Calculated properties

## regular O atom near the a-HfO<sub>2</sub>/a-In<sub>3</sub>GaZn<sub>2</sub>O<sub>8</sub> interface, 1.7 Å into the amorphous In3GaZn2O8 from interface 1, total charge +1, reaction: O-H → H on another O, sought towards the channel's middle
r2SCAN + transition-state theory with a kT/h prefactor results
remark: one path at one site in one model; not checked against measurements
base-10 logarithm of the zero-point-corrected forward rate in s⁻¹ at 125 °C: 4.4
base-10 logarithm of the zero-point-corrected forward rate in s⁻¹ at 400 °C: 8.1